Simulation summary

DFT (r2SCAN) run on tetragonal Ca2MnPt3Si4 (space group P-4m2) finished: Mn 3d electron count per atom (filled states) = 5.7, band center ε_3d − E_F of occupied Mn states = -2.85 eV, Pt 5d electron count per atom (filled states) = 9.0, band center ε_5d − E_F of occupied Pt states = -4.42 eV, Si 3p electron count per atom (filled states) = 3.2, band center ε_3p − E_F of occupied Si states = -3.71 eV
DFT (r2SCAN) run on Dy2O3 (space group R-3c) (remark: 4f levels left out) finished: E_hull = 50 meV/atom, density = 8.55 g cm⁻³ [measured: Dy2O3 (Ia-3): density = 8.16 g/cm³]